{"compound": "WSi2C3(100) surface", "space_group": "I-4m2, tetragonal", "system": "t_film = 9.3 Å", "method": "PBEsol", "work function [eV]": 5.08}
{"compound": "Co2FeSi", "space_group": "Pm-3m", "method": "PBEsol+DMFT", "largest lasting moment of a d shell in the paramagnet [μB]": 2.583, "largest instantaneous moment of a d shell [μB]": 2.789}
{"compound": "ordered In0.25Ga0.75(100) surface", "space_group": "I4/mmm, tetragonal", "system": "t_film = 6.1 Å", "method": "PET-OMat-S (machine-learned potential)", "surface energy [J/m2]": 0.44}
{"compound": "antiperovskite Sc3InN", "system": "palladium substitutional on indium (PdIn), doped with 25% palladium", "method": "r2SCAN-L", "density of states within about 0.4 eV of the Fermi level [states/eV per atom]": 0.516}